Simulation summary

Ir(111)-(2×2) with 0.25 ML of O in fcc sites, surface Ir atom (bonded to 9 Ir, and to O of the adsorbate; 1.2 Å below the adsorbate-free surface's top heavy atom) beside intact adsorbed HCOOH, coverage 0.98 per nm²
functional: PBEsol ΔSCF on r2SCAN+rVV10 geometries
core-level Ir 4f7/2 binding energy (from the Fermi level, calibrated to one measured line): 60.52 eV
core-level Ir 4f7/2 binding-energy shift (relative to the substrate's own line): -0.28 eV

the aqueous conversion of [Te(OH)3(H2O)2]⁺ (distorted square pyramidal, singlet) to [Te(OH)3(H2O)]⁺ (seesaw, singlet), balanced by liquid water
functional: LC-ωPBE-D3(BJ)/SMD//B3LYP-D4 with no outer waters
remark: not checked against measurements
standard Gibbs energy change at 25 °C: -4.3 kJ/mol

ZnSe (F-43m), S substituting for Se at an intrinsic stacking fault (ISF) on (111), charge 0
functional: PBEsol on r2SCAN geometries
remark: not checked against measurements
segregation energy (on the site nearest the fault plane, negative if bound): 0.003 eV
segregation energy (on the lowest site near the fault, negative if bound): 0.001 eV

a 6-atom Ni cluster on α-cristobalite SiO2(101) with 4.9 F per nm², lowest form found, unreacted with the surface
functional: PBEsol
remark: the same calculation in r2SCAN+rVV10 missed its lab check; an atom lies within the surface; includes the cost of raising sunken adatoms to the surface; rests on an intact structure that is metastable against reacting with the surface
binding energy per atom against isolated adatoms (positive if bound): 1.44 eV

isolated Pt atom on Ru(0001) precovered with 1 ML of fcc-site H, including any reaction with the surface
functional: PBEsol
remark: the same calculation in r2SCAN+rVV10 missed its lab check; it reacts with the surface, and a lower structure may well be missing; the program warned about an electronic state
binding energy against the free atom (positive if bound): 4.83 eV

the reaction NH2* + O* → NH* + OH* on N-terminated ε-TaN(10-11)
functional: optB88-vdW//rev-vdW-DF2
remark: not checked against measurements
reaction energy (each species adsorbed separately): 0.49 eV

HF adsorbate on the silicon-terminated (111) face of TiSi2 in the C54 structure
functional: rev-vdW-DF2
remark: this method missed its lab check
adsorption energy (negative if bound): -0.21 eV

rs-Ga0.75Sc0.25N with 12.5 cation% Lu, stress-free, one quasi-random Ga30Sc12Lu6N48 cell
functional: HSE06 on r2SCAN+rVV10 geometries
remark: this method missed its lab check
theoretical band gap (counting any defect levels): 2.72 eV

wurtzite AlN with Mg on 8.33% of the cation sites and Si on 8.33% of the cation sites, (0001) film at +2% biaxial strain, one quasi-random Al40Mg4Si4N48 cell
functional: r2SCAN+rVV10
mean Born effective charge of Al (perpendicular to c): 2.55 e
mean Born effective charge of Al (along c): 2.72 e
mean Born effective charge of Mg (perpendicular to c): 1.81 e
mean Born effective charge of Mg (along c): 1.98 e
mean Born effective charge of Si (perpendicular to c): 3.09 e
mean Born effective charge of Si (along c): 3.24 e

one Mg atom on free-standing graphene with a four-atom hole (one C and its three neighbours) whose 6 rim atoms each carry one H, where it lands
functional: r2SCAN+rVV10
Bader charge of Mg: 0.92 e
Hirshfeld moment of Mg: 0.79 μB
net spin moment: 2 μB
shortest Mg-C distance: 2.38 Å

fluorinated (-111) surface of monoclinic HfO2 with 18.3 fluorine atoms per square nanometer, one impact of a neutral 25 eV Ar atom, incident along the normal, aimed at a point 0.1 Å from the middle of the widest gap between the top atoms, on a line that passes 1.73 Å from F 1.0 Å above the top and 1.85 Å from F 0.3 Å above the top, slab at 0 K, depths below the host's highest atom, negative above it
functional: r2SCAN molecular dynamics
remark: one trajectory, not a mean
distance from the projectile to its nearest atom (at 1.2 fs): 3.41 Å
distance from the projectile to its nearest atom (at 7.1 fs): 2.87 Å
distance from the projectile to its nearest atom (at 13 fs): 2.40 Å
distance from the projectile to its nearest atom (at 19.1 fs): 2.06 Å
distance from the projectile to its nearest atom (at 25.6 fs): 1.85 Å
distance from the projectile to its nearest atom (at 30.4 fs): 1.64 Å

clean Si(001)-2×1, calculated in a cell of four dimers, neutral Al atom on Si's site, 1.18 nm² cell
functional: r2SCAN+rVV10
mean length of the Al atom's bonds to the host (in the sixth atomic layer): 2.42 Å
mean length of the Al atom's bonds to the host (in the ninth atomic layer): 2.42 Å

pristine β-Si3N4(0001), Si atom (bonded to 4 Cl, and to N of the surface) of intact adsorbed SiCl4, coverage 0.67 per nm²
functional: r2SCAN+rVV10
remark: the surface is metastable, as it has a lower form; at best metastable, as a reacted form is lower
shortest bond length Si-Cl: 2.09 Å
longest bond length Si-Cl: 2.28 Å
bond length Si-N (to the surface): 1.72 Å
height above the adsorbate-free surface's top heavy atom: 1.5 Å

HfZrO4 (Pc), Ta_Hf-H_i, polar orthorhombic phase, Hf and Zr in alternate (001) planes, charge 0, C1 symmetry, local vibrational mode: the 2nd highest of 3
functional: RPBE at r2SCAN's lattice
harmonic wavenumber: 1254 cm-1

amorphous Ga-Zn oxide (Ga:Zn = 5:1), Ga atom (bonded to 4 O; 3.28 Å from the defect) at interstitial H (charge -1; as a hydroxyl; nearest metals Ga at 2.6 Å, Zn at 2.7 Å, Ga at 3.1 Å, Ga at 3.2 Å and Ga at 3.3 Å)
functional: HSE06 on r2SCAN geometries
remark: such values missed their lab check; a learned potential made the glass; metals trap two of the electrons, and in HSE06 such forms are almost never as stable as charge +1; includes a lasting rearrangement of the glass
quadrupole coupling C_Q of ⁷¹Ga: 25.8 MHz

CH3C(CH3)CH3 adspecies on the Si termination of tetragonal WSi2(112)
functional: rev-vdW-DF2
remark: this method missed its lab check
formation energy (against CH4(g) and H2(g)): 1.21 eV

clean (100)-oriented TiN surface, reaction Mo(C6H6)2 → C12H11Mo* + H* (by C-H scission, with the H going to the surface's N), 1.16 nm² cell, gas at 10 Pa
functional: transition-state theory on r2SCAN+rVV10
remark: this method missed its lab check on sticking probabilities; with estimated vibrations
log10 of the prefactor of the reaction from the adsorbed state in s⁻¹ (250 °C): 12.4
log10 of the rate constant of the reaction from the adsorbed state in s⁻¹ (250 °C): 2.4

amorphous In-Ga-Zn oxide (In:Ga:Zn = 4:1:1), Zn atom (bonded to 4 O; 3.80 Å from the defect) at an O vacancy holding one H (charge -1; as H on metal; the missing O was bonded to 3 In and 1 Ga; nearest metals In at 2.2 Å, In at 2.2 Å, Ga at 2.6 Å, In at 2.9 Å and In at 3.0 Å)
functional: LAK on r2SCAN geometries
remark: such values missed their lab check; a learned potential made the glass; metals trap two of the electrons, and in HSE06 such forms are almost never as stable as charge +1; includes a lasting rearrangement of the glass
quadrupole coupling C_Q of ⁶⁷Zn: 29.6 MHz

wurtzite GaN (P63mc), Se on N's site
functional: r²SCAN
distance from the Se atom to its nearest neighbour, Ga (charge +1): 2.29 Å
displacement of the Se atom from the lattice site (charge +1): 0.06 Å

LiNi2Sn (Fm-3m)
functional: RPBE
remark: not checked against measurements; the lattice has imaginary phonons at 295 K in one or more functionals
product ρλ of resistivity and mean free path (constant mean free path): 7.61 ×10⁻¹⁶ Ω m²

ScAl(110) in the CsCl structure with 7.8 × 10^14 O atoms/cm², deposited at random and then annealed, mean of 2 samples, 128 Å² surface cell
functional: r²SCAN
remark: the bare face reconstructs in this cell
mean Al-O bond length between added atoms and the substrate: 1.85 Å
mean Sc-O bond length between added atoms and the substrate: 2.08 Å

trigonal YOF, Na_Y, with the pure elements as reservoirs
functional: r2SCAN with HSE06 band edges
remark: not checked against measurements
formation energy with Fermi level in mid gap: 5.97 eV
most stable charge with Fermi level in mid gap: -2 e

gas-phase reaction ZrCp(NMe2)3 → ZrCp(NMe2)2 + NMe2
functional: ωB97M(2)//PBE0-D3(BJ)
remark: not checked against measurements
bond dissociation enthalpy at 298 K: 354.0 kJ/mol

otherwise H-covered Si(001)-2×1, gain peak (mostly the C-H stretch of CH bonded to C and Si) in the infrared difference spectrum (after less before, reacting groups only, field normal to the surface, 20 cm-1 line width) of the step C2H2(g) → C2H2* (at the two atoms of one dimer (bare Si and bare Si)), 2.4 nm² cell
functional: r2SCAN+rVV10
remark: not checked against measurements; this method's intensities are noisy on Si and Ge, and weak ones by twofold or more; the product may have lower forms
infrared intensity gained (per cell, as that of one line of the same height): 13 km/mol

single Ru adatom on Co(0001) with Sb in a quarter of its top layer
functional: r2SCAN+rVV10
remark: this method missed its lab check on metal adatoms; the adatom is metastable, as it's lower once it enters or rearranges the surface; the added element's arrangement is assumed
adsorption energy from the free atom (negative if bound): -4.572 eV

Y_Hf in TiN(111)/o-Hf0.5Zr0.5O2/TiN(111) (O excess of 5.6 nm⁻²), 2.9 Å from the electrode's outer plane at interface 1, at a site bonded to 7 O, 6.3×10¹³ per cm²
functional: PBEsol
remark: one site in one model
number of Bader electrons that the electrode gains from the defect: -0.34
Bader charge of the Y atom: 2.07 e

bare NiAl(110), surface Al atom (bonded to 6 Ni and 4 Al, and to B of the adsorbate; level with the adsorbate-free surface's top heavy atom; one of 2 alike) beside reacted B2H6 (split into B2H5 (on Al and Ni) and H (on Ni)), coverage 1.08 per nm²
functional: r2SCAN ΔSCF on r2SCAN+rVV10 geometries
remark: its lab check passed, but had no case like this; other products may be lower
core-level Al 2p3/2 binding-energy shift (relative to the substrate's own line): 0.27 eV
initial-state part of the Al 2p3/2 shift (relative to the substrate's own line): 0.42 eV
final-state (screening) part of the Al 2p3/2 shift (relative to the substrate's own line): -0.15 eV

an interstitial H2 molecule in amorphous In-Zn oxide (In:Zn = 1:5), mean over sites beside voids, Fermi level at the conduction band minimum, against H2 gas
functional: r²SCAN
remark: a learned potential made the glass; not checked against measurements
formation energy (charge 0, where H2 stays whole): 0.42 eV

tricarbonyl(2,3-dimethylbutadiene)ruthenium adsorbed on W(110), with half a layer of O in threefold hollows (2×1), coverage 0.88 per nm², reacted: split into RuC8H10O2 (on W) and CO (on W), 1 Ru-C bond opened
functional: rev-vdW-DF2
remark: not checked against measurements; other products may be lower
reactive adsorption energy from the gas (negative if exothermic): -1.61 eV

ZnInGaO4 (R3m), Nb_In, ordered model, charge +2, no free-carrier scattering, 1e20 defects/cm³
functional: PBEsol (partly with r2SCAN force constants) + T-matrix and Boltzmann transport
remark: the same calculation in r2SCAN missed its lab check on dopants that give free carriers; the change in the bonds probably reaches beyond the atoms calculated; the real, disordered material conducts heat much less well
mean phonon-defect scattering rate from the mass change alone (0.5 THz): 0.00060 ns⁻¹
mean phonon-defect scattering rate from the mass change alone (1 THz): 0.0095 ns⁻¹
mean phonon-defect scattering rate from the mass change alone (1.5 THz): 0.056 ns⁻¹
mean phonon-defect scattering rate from the mass change alone (2 THz): 0.16 ns⁻¹
mean phonon-defect scattering rate from the mass change alone (3 THz): 11 ns⁻¹
mean phonon-defect scattering rate from the mass change alone (4 THz): 4.3 ns⁻¹

the reactant complex of the gas-phase reaction Si(CH3)3(NHSi(CH3)3) + Si(OH)2(OSiH3)2 → Si(CH3)3(OSi(OH)(OSiH3)2) + Si(CH3)3(NH2), singlet; second reactant: a molecular model of a geminal silanol; surface modeled: silica
functional: PW6B95-D3(BJ)//ωB97X-D3(BJ)
remark: not checked against measurements
enthalpy at 298 K relative to the separated reactants: -39.7 kJ/mol

a-GaZnO (Ga:Zn = 1:2), O atom (bonded to 2 Ga and 1 Zn; 3.53 Å from the defect) at interstitial H (charge +1; as a hydroxyl; nearest metals Ga at 2.4 Å, Zn at 2.5 Å, Zn at 2.6 Å, Ga at 2.8 Å and Zn at 3.1 Å)
functional: HSE06 on r2SCAN geometries
remark: such values missed their lab check; a learned potential made the glass
quadrupole coupling C_Q of ¹⁷O: 5.97 MHz